Relaxed structures from a DFT study of N2H4 adsorbed on Mo(110) precovered with 5.3 Cl per nm²

They can include metastable forms and reference structures, such as a clean host or a free molecule. Learned potentials proposed many of the starting structures, and made any amorphous part.

A slab (Cl6H4Mo64N2), relaxed in rev-vdW-DF2 with the first 32 atoms held:
76
Lattice="10.9074 0 0 -3.6358 10.2836 0 0 0 22.5" pbc="T T F"
Mo 0 0 6
Mo 2.727 0 6
Mo 5.454 0 6
Mo 8.181 0 6
Mo -0.909 2.571 6
Mo 1.818 2.571 6
Mo 4.545 2.571 6
Mo 7.272 2.571 6
Mo -1.818 5.142 6
Mo 0.909 5.142 6
Mo 3.636 5.142 6
Mo 6.363 5.142 6
Mo -2.727 7.713 6
Mo 0 7.713 6
Mo 2.727 7.713 6
Mo 5.454 7.713 6
Mo 0.909 1.285 8.226
Mo 3.636 1.285 8.226
Mo 6.363 1.285 8.226
Mo 9.089 1.285 8.226
Mo 0 3.856 8.226
Mo 2.727 3.856 8.226
Mo 5.454 3.856 8.226
Mo 8.181 3.856 8.226
Mo -0.909 6.427 8.226
Mo 1.818 6.427 8.226
Mo 4.545 6.427 8.226
Mo 7.272 6.427 8.226
Mo -1.818 8.998 8.226
Mo 0.909 8.998 8.226
Mo 3.636 8.998 8.226
Mo 6.363 8.998 8.226
Mo 4.529 2.558 10.445
Mo 7.277 2.585 10.437
Mo -1.803 5.134 10.415
Mo 10.901 0.001 10.458
Mo -0.91 2.588 10.463
Mo 1.816 2.561 10.472
Mo 0.922 5.125 10.49
Mo 3.646 5.134 10.485
Mo 6.367 5.146 10.474
Mo -2.722 7.723 10.472
Mo 0.008 7.703 10.468
Mo 2.732 7.697 10.461
Mo 5.468 7.723 10.469
Mo -0.903 10.266 10.484
Mo 1.825 10.27 10.457
Mo 4.552 10.281 10.455
Mo 7.349 6.379 12.525
Mo 6.315 1.247 12.559
Mo 0.983 1.264 12.637
Mo 3.615 1.323 12.625
Mo 9 1.275 12.586
Mo 5.462 3.834 12.606
Mo -0.129 3.94 12.642
Mo -0.851 6.41 12.645
Mo 1.829 6.462 12.607
Mo 3.66 8.997 12.606
Mo -1.909 9.094 12.627
Mo 2.809 3.778 12.711
Mo 8.219 3.785 12.708
Mo 4.561 6.462 12.697
Mo 0.995 8.936 12.717
Mo 6.413 8.983 12.702
Cl 4.931 0.569 14.625
Cl 1.018 2.906 14.587
Cl 3.01 5.619 14.613
Cl -0.713 8.078 14.563
Cl 5.05 10.018 14.584
Cl 6.267 6.962 14.693
N 6.011 3.776 14.81
N 7.481 3.914 14.856
H 5.749 2.871 15.227
H 7.694 4.838 15.256
H 5.588 4.535 15.367
H 7.883 3.19 15.466
